Calculated properties

PW91 run on TiMg (Pm-3m), (110) surface, 9.4 Å film finished: work function = 3.6 eV
PBE+D4 run on BaSrF2Cl2(110) surface (Imma, orthorhombic), 8.6 Å thin film finished: E_vac − E_VBM = 6.5 eV